First-principles data

Calculations on antifluorite Li2Te (space group Fm-3m) with r²SCAN yield an elastic shear modulus of 20 GPa and an E of 48 GPa.

Calculations on LaCuOSe (lanthanum copper oxyselenide) (space group P4/nmm, no. 129) with r2SCANh yield a magnetic moment per atom of 0.0 μ_B/atom.

Calculations on SrMn2O8 (space group Fddd) with r2SCAN+U yield a ρ of 3.25 g/cm^3 and an energy relative to competing phases of 243 meV per atom.

With G0W0 from r2SCAN, we obtain for KLaTi2O6 (space group P4/mmm, no. 123) a computed Eg,dir − Eg (G0W0, no excitonic effects) of 0.28 eV.

Calculations on CsSbTeO6 (space group Imma, no. 74) with PBE yield a ρ of 5.68 g/cm^3, an energy relative to competing phases of -44 meV per atom and a cohesive energy Ec of 4.04 eV per atom.

Calculations on BiTeI (space group P3m1) with r2SCAN+rVV10 yield a ρ of 6.68 g/cm^3, an energy relative to competing phases of -31 meV per atom and a cohesive energy Ec of 2.58 eV per atom. As measured, it has a density of 6.91 g/cm³ (experimental density).

Calculations on NiF4 (nickel tetrafluoride) (space group Cmce, no. 64) (no spin) with r2SCAN+U yield a ρ of 4.07 g/cm^3 and a DOS at EF of 0.525 per eV per atom.

With PBE, we obtain for BaCa2Te3 (space group Cmcm, no. 63) a formation enthalpy of -1.5 eV per atom.

With r2SCAN+rVV10, we obtain for BiP6F3 (space group P-1, no. 2) a ρ of 4.30 g/cm^3, an energy relative to competing phases of 25 meV per atom and a cohesive energy Ec of 3.69 eV per atom.

With r2SCAN+U, we obtain for Na2MoF6 (space group P-31m) (remark: the magnetic order is undecided) a max. atomic moment of 1.13 μB, a μ0M of 0.19 T and a min(E_non-FM) − EFM of 0.0 meV per magnetic atom.

With r2SCAN+D4, we obtain for (SO2)(Cl2)2 (space group Fdd2, no. 43) a magnetic moment per atom of 0.0 μ_B/atom.

Calculations on ZnMn2O4 (zinc manganite) (space group I41/amd, no. 141) with PBE yield a max. atomic moment of 3.10 μB, a μ0M of 0.00 T and a min(E_non-FM) − EFM of -108 meV per magnetic atom.

With r²SCAN, we obtain for LiTlF2 (space group P4/nmm, no. 129) an atomic volume of 15 A^3/atom.

Calculations on SrMn2O4 (space group Ama2) (transition: Néel) with r2SCAN+U+rVV10 fit to orders, Monte Carlo yield a T_N (fit to magnetic configurations) of 68 K.

Calculations on RbBeF3 (space group P212121, no. 19) with r²SCAN yield a centre of gravity of the occupied Rb p-orbital PDOS of -6.40 eV and a F p-band minimum minus Rb p-band maximum of 2.62 eV.

With r²SCAN, we obtain for K5NiOTe2 (space group P21, no. 4) a ρ of 2.84 g/cm^3 and a cohesive energy Ec of 2.95 eV per atom.